DFT results

compound & symmetry & system & functional & remark & result \\
\hline
cubic Fe & Im3̄m & [100] tensile deformation with full transverse and shear relaxation & DFT (PBEsol) & - & lowest vibrational frequency of a small supercell strained 16.2% in tension (rigid translations removed, imaginary shown as negative) 3.32 THz \\
hydroxylated monoclinic HfO2(001), with 7.6 bridging OH per nm² & - & reaction O-H* + O-Hf(NMe2)3* → (O)2Hf(NMe2)2* + HNMe2 (later ligand exchange; following O-H* + Hf(NMe2)4 → O-Hf(NMe2)3* + HNMe2; the grafted Hf is bonded to two O and one OH of the surface), 1.06 nm² cell & r2SCAN+rVV10 & - & R(H-N) in the transition-state geometry, new bond 1.51 Å; TS bond length of the O–H bond that is cleaved 1.10 Å; TS bond length of the shorter of the two Hf–N bonds that are cleaved 2.18 Å; R(Hf-N) in the transition-state geometry, longer of the two bonds broken 4.87 Å; lower bound on the TS imaginary frequency 576 cm-1 \\
orthorhombic TaNiTe₂ (tantalum nickel telluride) & Pmna & structure relaxed with r2SCAN, axes chosen so that a > b > c & r2SCAN + SOC & without dispersion, so weakly bound layers or chains may lie too far apart & specific Sharvin conductance, (111) plane 0.211 ×10¹⁵ S/m² \\
the aqueous equilibrium [Hf(OH)6]²⁻ + HF ⇌ [HfF(OH)5]²⁻ + H2O & - & - & ωB97M-V/SMD//B3LYP-D4 with 12 explicit outer waters & not checked against measurements, and ωB97M-V/SMD's mean absolute error on binding constants is 1.8 log units; a structure keeps a stray imaginary mode & log_10 K (25 °C) 10.1; standard reaction Gibbs energy at 25 °C -57.4 kJ mol⁻¹ \\
missing oxygen atom in an amorphous InGaZnO₄ network quenched at 270 K/ps & - & simulation cell of 168 atoms, sample ID 8 & HSE06 (relaxed in HSE06) + transition-state theory with r2SCAN prefactors & a learned potential made the glass; not checked against measurements; corrected for the glass's own relaxation & log10 of the effective defect diffusivity in cm²/s at 100 °C, Fermi level at the conduction band minimum, including trapping at charge 0 -19.4; log10 of the effective defect diffusivity in cm²/s at 200 °C, Fermi level at the conduction band minimum, including trapping at charge 0 -15.7; log10 of the effective defect diffusivity in cm²/s at 300 °C, Fermi level at the conduction band minimum, including trapping at charge 0 -13.3; log10 of the effective defect diffusivity in cm²/s at 400 °C, Fermi level at the conduction band minimum, including trapping at charge 0 -11.6 \\
wurtzite GaN & P63mc & interstitial W, net spin 0 μB at charge +4 and 1 μB at charge +3, in a metastable form at charge +3 & HSE06 + one-dimensional multiphonon theory & the carrier changes its orbital on the way; the repulsion is overstated; such values missed their lab check badly, and real capture can be far faster & direct multiphonon-emission cross section for valence-band hole capture at 300 K, q = +3 4.9e-23 cm²; direct multiphonon-emission cross section for valence-band hole capture at 450 K, q = +3 6.1e-22 cm²; Cp (300 K, direct multiphonon capture, defect charge q = +3 before capture) 4.9e-16 cm³/s; apparent activation energy Eσ for hole capture at charge +3, from the cross-section near 300 K 0.17 eV \\
w-AlN:Y with Y at 8.33% of cation sites & - & (0001) thin film under +2% biaxial strain, one quasirandom Al₄₄Y₄N₄₈ supercell & HSE06 on r2SCAN+rVV10 geometries & this method missed its lab check & computed E_gap (counting any defect levels) 4.8 eV \\
hydrogenated amorphous carbon (a-C:H) with 36% H (modelled as C96H54) & - & one CH4 molecule, at one cell's bottleneck, centred 1.8 Å from the nearest atom of the undisturbed glass, closest contact H to H 1.66 Å & r2SCAN on r2SCAN+rVV10 geometries & not checked against measurements; the glass is a bond-switching model; a lower path may be missing & permeation barrier (highest point on the lowest-barrier path through the glass, relative to the free gas) 2.14 eV; migration barrier from the lowest-energy site to the highest saddle point on the most favorable path through the glass 2.13 eV \\
reaction Al(C2H5)3(g) + Ni(CO)4(g) → NiAl(s) + 3 C2H4(g) + 4 CO(g) + 3/2 H2(g) & - & - & CCSD(T) with measured sublimation enthalpies and rev-vdW-DF2's formation energy of the solid & - & reaction enthalpy ΔH at T = 298 K 2.82 eV \\
cubic C & Fd3̄m & (111) ISF, free-hole density of 10×10²⁰ /cm³ & HSE06 on r2SCAN geometries & not checked against measurements & fault energy per unit area 304 mJ/m² \\
amorphous SiO₂ with 4.1 OH per 100 Å² of surface & - & reaction O-H* + Ru(PhEt)(Et-chd) → O-Ru(PhEt)(Et-chd·H)* (Ru(PhEt)(Et-chd) = (1-ethyl-1,4-cyclohexadiene)(ethylbenzene)ruthenium), 1.45 nm² supercell, gas pressure 10 Pa & transition-state theory on optB88-vdW//r2SCAN+rVV10 & r2SCAN+rVV10 missed its lab check on sticking probabilities; a higher saddle may lie on the way; a lower path may exist; an approximate top, which may be no true saddle; one patch of a glass that a learned potential made; the adsorbed and transition states count from slightly different forms of the surface; the product can fall back, so it assumes a further step that takes 1 s; the slab has a lower form & log10(net TOF / s⁻¹) at 150 °C, without competing reactions 1.2; log10(net TOF / s⁻¹) at 250 °C, without competing reactions -0.5; log10(net TOF / s⁻¹) at 350 °C, without competing reactions -3.0; log10(net TOF / s⁻¹) at 450 °C, without competing reactions -4.9 \\
single Ir adatom at an A-type step on Ir(111) with 50% Mn in the edge row, at every other site & - & - & transition-state theory on PBEsol & the same calculation in r2SCAN+rVV10 missed its lab check on barriers; the adatom is metastable, as it's lower once it enters or rearranges the surface; the added element's arrangement is assumed; the prefactor is assumed, and may be tenfold off; only a scale, as the barrier is under 3 kT & frequency per pathway of exchange descent at the step edge at 250 °C 3.3e+11 s⁻¹; frequency per pathway of exchange descent at the step edge at 400 °C 5.3e+11 s⁻¹ \\
bixbyite In₂O₃ & Ia3̄ & indium vacancy adjacent to a hydrogen interstitial defect, charge -1, spin 1/2, on the In site with 6 O at a mean 2.19 Å, about C1 symmetry, nucleus: In with 6 O at 2.13 to 2.25 Å, 2.25 Å from the atom with the most spin & r2SCAN on HSE06 geometries & this charge is never the stable one & ¹¹⁵In nuclear quadrupole coupling constant 148 MHz; atomic spin population (Voronoi partitioning) -0.006 electrons \\
the gas-phase reaction Te(iPr)2 + NH3 → Te(iPr)(NH2) + C3H8 & - & - & transition-state theory on r2SCAN-D4//PBE0-D3(BJ) & not checked against measurements; the barrier from the reactants' complex may be much higher & log10 of the pseudo-first-order rate coefficient (s⁻¹) at 200 °C under 100 Pa of the co-reactant -22.1; log10 of the pseudo-first-order rate coefficient (s⁻¹) at 300 °C under 100 Pa of the co-reactant -17.7; log10 of the pseudo-first-order rate coefficient (s⁻¹) at 400 °C under 100 Pa of the co-reactant -14.7 \\
electron-impact ion-pair formation from gas-phase AuF₂ giving AuF⁺ and F⁻ & - & - & CCSD(T)//ωB97X-D3(BJ) & not checked against measurements & thermochemical threshold at 0 K 10.49 eV \\
reaction cyclo[C(CH2CH3)CH2CHCHCHCH]* → PhEt* + H* on Mo(321) & - & PhEt: ethylbenzene & rev-vdW-DF2 & not checked against measurements & energy of reaction with all species adsorbed separately -0.77 eV \\